| Formula | Space group | Functional | Strongest infrared line [cm-1] | Strongest infrared line's intensity [km/mol] | Total infrared intensity [km/mol] | Highest polar longitudinal frequency [cm-1] |
|---|---|---|---|---|---|---|
| NiO₁₂P₄Zn | C2/c, #15 | r²SCAN+U and HSE06 | 997 | 2706 | 12757 | 1372 |
| ZnCrP2O7 | P-1 | r²SCAN+U and HSE06 | 1042 | 1865 | 8283 | 1257 |
| chromium oxybromide | Pmmn, #59 | r²SCAN+U+rVV10 and HSE06 | 520 | 804 | 1559 | 679 |
| α-zirconium sulfate | - | r2SCAN | 996 | 2020 | 12711 | 1359 |
| sodium arsenide | P6₃/mmc, #194 | r2SCAN | 120 | 307 | 621 | 224 |
| kyanite-type Al₂GeO₅ | - | r2SCAN | 466 | 727 | 6012 | 936 |
| BiFMgO₂ | P4mm, #99 | r2SCAN | 403 | 1918 | 3143 | 617 |
| CuGeO₆Te | C2/c, #15 | r²SCAN and HSE06 | 556 | 1170 | 5866 | 764 |
| Ba₄Ir₃O₁₂Ta | R-3m, #166 | r2SCAN | 558 | 6223 | 23028 | 735 |
| Sr2ZnAsP | Cmc21 | r²SCAN+rVV10 and r²SCAN | 250 | 467 | 1825 | 295 |
| BiRhSe | P2₁3, #198 | r2SCAN | 148 | 377 | 731 | 227 |
| Ag₃F₇Ti | R3m, #160 | r2SCAN | 485 | 1501 | 3463 | 580 |
| Mn₂O₇PV | Cm, #8 | r²SCAN+U and HSE06 | 823 | 1646 | 10408 | 1131 |
| LiNb3O8 | Cm | r2SCAN | 502 | 4543 | 20953 | 1011 |
| Ag₂AsCuS₄ | I-4, #82 | r2SCAN | 347 | 595 | 1469 | 363 |
| GeInO₃ | P-31m, #162 | r2SCAN | 631 | 1597 | 3503 | 761 |